Computed values

| formula | system | functional | enthalpy of mixing from the two-dimensional end members InGaSe$_{2}$ and InAlSe$_{2}$ of the same structure type [meV per atom] |
|---|---|---|---|
| ordered In$_{0.5}$Al$_{0.25}$Ga$_{0.25}$Se | atomically thin sheet | PBEsol+D3(BJ) | -2.752 |